First-principles data

crystal  space group  method  computed widest gap near the Fermi level [eV]  computed gap between filled and empty levels [eV]
Ag5PO4Te  P4/nmm  HSE06  1.406  1.406